Simulation summary

DFT (r2SCAN) run on CrTiSiN [R3m], (11-20) surface, 8.7 Å film finished: work function = 3.55 eV
DFT (r2SCAN) run on HfNi2Te3 [C2/m], (110) surface, 11.2 Å film finished: work function = 4.74 eV
rVV10 run on HfNbS2Te2 [P2/m], sheet, 2 layers finished: work function = 4.85 eV
r²SCAN+rVV10 run on Ni2B [Fm-3m], (111) facet, 8.3 Å thin film finished: work function = 4.70 eV
hybrid DFT (HSE06) run on Mg5Y [R32], (10-10) surface, 6.4 Å film finished: work function = 3.59 eV
DFT (r2SCAN) run on Cu2GeS3 [Fdd2], (010) facet, 5.6 Å thin film (remark: doubtful) finished: work function = 5.27 eV
rev-vdW-DF2 run on TaSn2SSe5 [Cm], sheet, 1 layer finished: work function = 5.52 eV
DFT (LDA) run on Ba2ZnAl2 [Immm], (010) surface, 13.7 Å film finished: work function = 3.31 eV
hybrid DFT (HSE06) run on MnCr2TaO8 [Cmmm], (010) facet, 9.6 Å thin film (remark: not the ground state) finished: work function = 7.10 eV
MS0 run on WNi3Zn2 [P4/mmm], (101) facet, 5.1 Å thin film finished: work function = 4.34 eV
MS-B86bl run on CaMg2Cu4, (100) surface slab, thickness: approx. 13 Å, indexing: ordered cell, substitution: Ag for outermost Cu finished: work function = 3.73 eV
DFT (r2SCAN) run on NbMo2S2Se4 [Cm], two-dimensional (2D) nanosheet, N = 2 layers finished: work function = 5.73 eV